Simulation summary

DD-r²SCAN run on 4H-silicon carbide, Hᵢ center, spin state with total moment 0 μB for defect charge +1 and 1 μB for defect charge 0 (remark: one charge is never the lowest (negative U)) finished: mass-weighted displacement ΔQ between the charge states (+1/0) = 1.69 amu^½ Å, largest displacement of an atom between the charge states (+1/0) = 1.20 Å
HSE06 run on monoclinic HfO2 [P21/c], Cd on Hf's site, net spin 0 μB at charge 0 and 1 μB at charge -1 (remark: one charge is never the lowest (negative U)) finished: mass-weighted displacement ΔQ between the charge states (0/-1) = 4.32 amu^½ Å, largest displacement of an atom between the charge states (0/-1) = 0.65 Å
HSE06 run on V_O defect in the interface region of a-Al₂O₃ on a-InGaZnO₄, z = 5.1 Å into a-Al₂O₃ (z = 0 at interface 1), bonding neighbors: 4 Al (remark: one site in one model; one charge is only metastable; a nearby site is lower; a lower state of another sort isn't counted; a lower structure may be missing; this method missed its lab check; includes rebonding) finished: mass-weighted displacement ΔQ between the charge states (+2/0) = 9.2 amu^½ Å
HSE06 run on gallium nitride (GaN), V(N)-V(Ga) associate, spin state with total moment 0 μB for defect charge 0 and 1 μB for defect charge -1 finished: mass-weighted displacement ΔQ between the charge states (0/-1) = 8.18 amu^½ Å, largest displacement of an atom between the charge states (0/-1) = 0.56 Å
HISS run on β-gallium oxide [C2/m, No. 12], As(O) center, O site, CN = 3 (Ga), d_avg = 1.91 Å, M = 0 μB (q = +1), 1 μB (q = 0), metastable at q = +1 (remark: one charge is never the lowest (negative U)) finished: mass-weighted displacement ΔQ between the charge states (+1/0) = 5.45 amu^½ Å, largest displacement of an atom between the charge states (+1/0) = 0.78 Å
HSE06 run on diamond cubic Si [Fd-3m], Pt on Si's site next to Zn on Si's site, net spin 0 μB at charge 0 and 1 μB at charge -1 finished: mass-weighted displacement ΔQ between the charge states (0/-1) = 3.65 amu^½ Å, largest displacement of an atom between the charge states (0/-1) = 0.21 Å
HISS run on gallium phosphide (GaP), Au(Ga) center, spin state with total moment 3 μB for defect charge +1 and 2 μB for defect charge 0 (remark: the spin is unsure) finished: mass-weighted displacement ΔQ between the charge states (+1/0) = 2.51 amu^½ Å, largest displacement of an atom between the charge states (+1/0) = 0.12 Å
HISS run on beta-silicon nitride, Auᵢ center, spin state with total moment 1 μB for defect charge -2 and 0 μB for defect charge -3 (remark: one charge is never the lowest (negative U)) finished: mass-weighted displacement ΔQ between the charge states (-2/-3) = 1.43 amu^½ Å, largest displacement of an atom between the charge states (-2/-3) = 0.13 Å
DD-r²SCAN run on wurtzite AlN [P63mc], Ge on N's site, net spin 1 μB at charge +4 and 2 μB at charge +3 (remark: one charge is never the lowest (negative U); an unsure charge correction) finished: mass-weighted displacement ΔQ between the charge states (+4/+3) = 5.37 amu^½ Å, largest displacement of an atom between the charge states (+4/+3) = 0.56 Å
HSE06 run on hexagonal lanthanum oxide [P3̄m1, No. 164], Hᵢ center, spin state with total moment 0 μB for defect charge +1 and 1 μB for defect charge 0 (remark: one charge is never the lowest (negative U)) finished: mass-weighted displacement ΔQ between the charge states (+1/0) = 3.01 amu^½ Å, largest displacement of an atom between the charge states (+1/0) = 0.13 Å
HSE06 run on corundum (alumina), Coᵢ center, spin magnetic moments of 0 and 1 μB in charge states +3 and +2, respectively, metastable in charge state +2 finished: mass-weighted displacement ΔQ between the charge states (+3/+2) = 1.36 amu^½ Å, largest displacement of an atom between the charge states (+3/+2) = 0.16 Å
HSE06+D3(BJ) run on O vacancy near the interface of a-HfO₂ on ML WSe₂, z = 6.3 Å into a-HfO₂ (z = 0 at interface 2), bonding neighbors: 3 Hf (remark: one site in one model; one charge is only metastable; the glass itself may hold the carrier; the defect moves or rebonds away from this site; not converged with the cell's size; a lower structure may be missing; this method missed its lab check; includes rebonding) finished: mass-weighted displacement ΔQ between the charge states (+2/0) = 23.4 amu^½ Å
r2SCAN run on zinc-blende SiGe, V(Si)-B(Ge) associate, ordered alloy, total magnetic moment 1 μB for q = 0 and 2 μB for q = -1 (remark: the spin is unsure) finished: mass-weighted displacement ΔQ between the charge states (0/-1) = 2.34 amu^½ Å, largest displacement of an atom between the charge states (0/-1) = 0.15 Å
HISS run on HfSiO4 [I41/amd], interstitial H, net spin 1 μB at charge 0 and 0 μB at charge -1 (remark: one charge is never the lowest (negative U)) finished: mass-weighted displacement ΔQ between the charge states (0/-1) = 3.07 amu^½ Å, largest displacement of an atom between the charge states (0/-1) = 0.75 Å
DD-r²SCAN run on bixbyite indium oxide [Ia3̄, No. 206], S(O) center, spin state with total moment 0 μB for defect charge +2 and 1 μB for defect charge +1 (remark: one charge is never the lowest (negative U)) finished: mass-weighted displacement ΔQ between the charge states (+2/+1) = 5.01 amu^½ Å, largest displacement of an atom between the charge states (+2/+1) = 0.44 Å
HISS run on germanium (Ge), Si(Ge)-N(Ge) associate, spin state with total moment 1 μB for defect charge 0 and 0 μB for defect charge -1 finished: mass-weighted displacement ΔQ between the charge states (0/-1) = 3.66 amu^½ Å, largest displacement of an atom between the charge states (0/-1) = 0.33 Å
DD-r²SCAN run on α-quartz SiO2 [P3221], B on Si's site, net spin 2 μB at charge +1 and 1 μB at charge 0, in a metastable form at charge 0 (remark: the same atoms are lower as another defect) finished: mass-weighted displacement ΔQ between the charge states (+1/0) = 4.10 amu^½ Å, largest displacement of an atom between the charge states (+1/0) = 0.51 Å
r2SCAN run on zinc-blende GaAs [F-43m], As on Ga's site, net spin 1 μB at charge +1 and 0 μB at charge 0 (remark: this level is far from its measurements) finished: mass-weighted displacement ΔQ between the charge states (+1/0) = 1.53 amu^½ Å, largest displacement of an atom between the charge states (+1/0) = 0.06 Å
r2SCAN run on IGZO (InGaZnO₄) [P2/m, No. 10], V(O)-Si(Ga) associate, no cation disorder, O site with first shell of 1 Ga + 3 In at mean distance 2.15 Å, net spin moment 0 μB in charge state +3 and 1 μB in charge state +2 (remark: one charge is never the lowest (negative U); the pair isn't bound at some charges) finished: mass-weighted displacement ΔQ between the charge states (+3/+2) = 3.15 amu^½ Å, largest displacement of an atom between the charge states (+3/+2) = 0.16 Å
HSE06 run on diamond (carbon), Al(C) center, spin state with total moment 2 μB for defect charge +1 and 1 μB for defect charge 0 finished: mass-weighted displacement ΔQ between the charge states (+1/0) = 0.41 amu^½ Å, largest displacement of an atom between the charge states (+1/0) = 0.04 Å
HSE06 run on HZO (HfZrO₄) [Pc, No. 7], W(Hf) center, spin state with total moment 1 μB for defect charge -3 and 0 μB for defect charge -4 finished: mass-weighted displacement ΔQ between the charge states (-3/-4) = 7.41 amu^½ Å, largest displacement of an atom between the charge states (-3/-4) = 0.47 Å
HSE06 run on O vacancy close to the o-Hf₀.₅Zr₀.₅O₂(100)/a-SiO₂ heterointerface, 5.7 Å from interface 2 on the o-Hf₀.₅Zr₀.₅O₂ side, site with 2 Hf and 1 Zr neighbours (remark: one site in one model; this method missed its lab check; includes rebonding) finished: mass-weighted displacement ΔQ between the charge states (0/-2) = 7.2 amu^½ Å
HSE06 run on interstitial O near the interface of amorphous HfO2 on amorphous InGaZn4O7, 1.2 Å into the amorphous HfO2 from interface 1, bonded to 2 O at charge +2, bonded to 2 Hf + 1 Zn at charge -2 (remark: one site in one model; a metastable level; the glass itself may hold the carrier; its depth differs with its charge; this method missed its lab check; includes rebonding) finished: mass-weighted displacement ΔQ between the charge states (+2/+1) = 18.8 amu^½ Å
HSE06 run on O vacancy near the SiO₂/4H-SiC(112̄0) interface, z = 4.7 Å into a-SiO₂ (z = 0 at interface 2), bonding neighbors: 2 Si (remark: one site in one model; a metastable level; not converged with the cell's size; this method missed its lab check; includes rebonding) finished: mass-weighted displacement ΔQ between the charge states (+2/+1) = 12.5 amu^½ Å